First-principles data

The Ca_Ga–V_Ga center in β-Ga2O3 (charge -1, spin 1/2, on the Ga site with 4 O at a mean 1.84 Å and the Ga site with 6 O at a mean 2.00 Å, about C1 symmetry, nucleus: Ga with 6 O at 1.93 to 2.18 Å, 2.18 Å from the atom with the most spin) was studied in DD-PBE0 on HSE06 geometries (remark: the isotropic part lacks core polarization), where its A_iso(⁶⁹Ga) equals -12.0 MHz and its axial hyperfine coupling constant b of ⁶⁹Ga (with A∥ = a + 2b) equals 1.87 MHz.
Within LAK on r2SCAN geometries, a Ga atom (bonded to 4 O; 3.43 Å from the defect) at an O vacancy holding one H (charge -1; as H on metal; the missing O was bonded to 3 Ga; nearest metals Ga at 1.6 Å, Ga at 1.7 Å, Ga at 2.2 Å, Zn at 3.3 Å and Ga at 3.5 Å) in amorphous Ga-Zn oxide (Ga:Zn = 2:1) (remark: such values missed their lab check; a learned potential made the glass; metals trap two of the electrons) is found to have a C_Q(⁷¹Ga) of 20.0 MHz.
An O atom (bonded to 1 In, 1 Ga and 1 Zn; 3.49 Å from the defect) at an O vacancy (charge +2; the missing O was bonded to 1 In, 2 Ga and 1 Zn; nearest metals Zn at 2.2 Å, Ga at 2.3 Å, Ga at 2.4 Å, In at 2.5 Å and Zn at 3.4 Å) in a-InGaZnO (In:Ga:Zn = 3:1:2) was studied in HSE06 on r2SCAN geometries (remark: such values missed their lab check; a learned potential made the glass), where its C_Q (e²qQ/h) of ¹⁷O equals 5.32 MHz.
An O atom (neighbours Ga at 1.81 Å (which has 4 O), Zn at 2.01 Å (4 O), Zn at 2.09 Å (4 O), Zn at 2.13 Å (5 O)) in amorphous In-Ga-Zn oxide (In:Ga:Zn = 2:1:3) (defect-free, quenched sample 5) was studied in LAK ΔSCF on r2SCAN geometries (remark: not checked against measurements; a learned potential made the glass), where its XPS chemical shift ΔEb of the O 1s level relative to its mean in the defect-free film equals 0.16 eV.
Within r2SCAN+rVV10, Be-doped antipolar orthorhombic Pbca HfO2 with 3.12% Be on the cation sites and 1.56% charge-compensating O vacancies on the O sites (epitaxially strained to the (111) plane of the polar phase at -2% biaxial strain, in its own lowest-energy orientation, single Hf31BeO63 SQS) (remark: not checked against measurements) is found to have a minimum pseudocubic lattice parameter of 4.971 Å, a second-longest pseudocubic lattice parameter of 4.997 Å and a maximum pseudocubic lattice parameter of 5.182 Å.
Within HSE06 hybrid DFT, the H_i–H_i center in zinc-blende BN (charge +1, spin 1/2, about C3v symmetry, nucleus: N with 4 B at 1.51 to 1.58 Å, 2.01 Å from the atom with the most spin, mean of 3 alike) (remark: this charge is never the stable one) is found to have a ¹⁴N isotropic hyperfine coupling constant of 5.89 MHz, an axial part b of the ¹⁴N hyperfine interaction (A∥ = a_iso + 2b) of 2.72 MHz, a quadrupolar coupling constant CQ for nitrogen-14 of 0.77 MHz, a nuclear quadrupole coupling asymmetry η of 0.51, an integrated spin magnetization in the atom's Voronoi volume of 0.036 electrons and a net s-electron spin within the atom's projector augmented-wave sphere of 0.002 electrons.
one Pt adatom on Si(111):H (one H on each surface Si) was studied in DFT (PBEsol) (remark: the same calculation in r2SCAN+rVV10 missed its lab check on barriers; it lies within the top layers, so is no ordinary adatom; the saddle lies beneath the surface), where its minimum activation energy for surface diffusion by hopping equals 0.283 eV.
An F atom (in C2HF3O2; bonded to C; one of 3 alike) of reacted CF3COOH (inserted into a surface Si-N bond) on amorphous Si2N2O with surface densities of 1.7 NH2, 3.4 OH and 3.4 NH per nm² (adsorbed at a surface density of 0.85 × 10¹⁴ per cm²) was studied in r2SCAN on r2SCAN+rVV10 geometries (remark: one small patch, and a learned potential made the glass; the surface is metastable, as it has a lower form; other products may be lower), where its F Bader charge (ground state) equals -0.66 e, its Bader charge on core-ionised F, counting the hole's positive charge equals 0.07 e, its screening electrons gained by the adsorbate with the core hole (Bader count, which overstates charge transfer) equals 0.18 and its difference between the highest and lowest initial-state F 1s shifts of like atoms equals 0.09 eV.